{"formula": "Na₃Fe₂S₄", "sg": "Cm, monoclinic", "experimental value": "Na3Fe2S4 (Pnma): density = 2.71 g/cm³ (X-ray density, X-ray diffraction)", "xc": "r²SCAN+rVV10", "density ρ [g/cm³]": 2.62, "cohesive energy of the solid [eV per atom]": 3.81}
{"formula": "KPbBr₃", "sg": "Cmcm, orthorhombic", "xc": "r²SCAN+rVV10", "density ρ [g/cm³]": 4.76, "energy relative to competing phases [meV/atom]": 10, "cohesive energy of the solid [eV per atom]": 3.13}
{"formula": "Hg3SiSe2F6", "sg": "P-3m1", "xc": "r²SCAN+rVV10", "density ρ [g/cm³]": 7.10, "energy relative to competing phases [meV/atom]": 55, "cohesive energy of the solid [eV per atom]": 3.47}
{"formula": "ScHfB", "sg": "P3̄m1, trigonal", "xc": "r2SCAN", "density ρ [g/cm³]": 7.65, "energy relative to competing phases [meV/atom]": 64, "cohesive energy of the solid [eV per atom]": 6.00}
{"formula": "WOI₃", "sg": "P4₂/mnm, tetragonal", "xc": "r²SCAN+rVV10", "density ρ [g/cm³]": 6.58, "energy relative to competing phases [meV/atom]": -34, "cohesive energy of the solid [eV per atom]": 3.90}
{"formula": "Ti₂VC₂", "sg": "Fddd, orthorhombic", "xc": "r2SCAN", "density ρ [g/cm³]": 4.96, "energy relative to competing phases [meV/atom]": 34, "cohesive energy of the solid [eV per atom]": 6.66, "Fermi-level density of states [per eV per atom]": 0.43}
{"formula": "Ca2Mg3CdN4", "sg": "P3m1", "xc": "r²SCAN+rVV10", "density ρ [g/cm³]": 3.93, "energy relative to competing phases [meV/atom]": 71, "cohesive energy of the solid [eV per atom]": 3.85}
{"formula": "wurtzite CdS", "experimental value": "density = 4.82 g/cm³ (300 K), cohesive energy = 2.84 eV per atom (heats of formation)", "xc": "r²SCAN+rVV10", "density ρ [g/cm³]": 4.79, "energy relative to competing phases [meV/atom]": -395, "cohesive energy of the solid [eV per atom]": 2.99}
{"formula": "NaZnN", "sg": "Pmn2₁, orthorhombic", "xc": "r2SCAN", "density ρ [g/cm³]": 4.03, "energy relative to competing phases [meV/atom]": -22, "cohesive energy of the solid [eV per atom]": 2.58, "Fermi-level density of states [per eV per atom]": 0.02}
{"formula": "RbKMn₂As₂", "sg": "P4mm, tetragonal", "xc": "r2SCAN", "density ρ [g/cm³]": 4.10, "cohesive energy of the solid [eV per atom]": 2.97}
{"formula": "Zr₃Al₃C₅", "sg": "R3m, rhombohedral", "experimental value": "Zr3Al3C5 (P63/mmc): density = 5.02 g/cm³ (ceramic)", "xc": "r2SCAN", "density ρ [g/cm³]": 5.11, "energy relative to competing phases [meV/atom]": 29, "cohesive energy of the solid [eV per atom]": 6.65, "Fermi-level density of states [per eV per atom]": 0.09}
{"formula": "AgCuCl₄", "sg": "P2₁/c, monoclinic", "xc": "rev-vdW-DF2", "density ρ [g/cm³]": 4.02, "energy relative to competing phases [meV/atom]": 36}